Calculated properties

a-InGaZnO$_{4}$ (low density, 5.24 g/cc), O atom (bonded to 2 In and 1 Ga; 3.69 Å from the defect) at interstitial H (charge -1; as a hydroxyl; nearest metals Zn at 2.5 Å, In at 2.5 Å, In at 2.6 Å, Zn at 2.6 Å and In at 3.6 Å) by DFT (r2SCAN) (remark: not checked against measurements; a learned potential made the glass; metals trap two of the electrons, and in HSE06 such forms are almost never as stable as charge +1; includes a lasting rearrangement of the glass; without the cell's charged background, about 0.2 eV higher per unit of positive charge; with the core hole its sign may differ) -> O 1s BE shift (initial state only) vs. mean O BE of the defect-free film 0.34 eV, O 1s binding energy shift in the initial-state approximation, relative to the same atom without the defect 0.15 eV